Computed values

When Se substituting for I in SbSI (Pnma) (1 in 8) is calculated with PET-OMat-S (machine-learned potential) (remark: doubtful: it includes the strain energy of another functional's geometry), the substitution energy E_sub is 1.09 eV.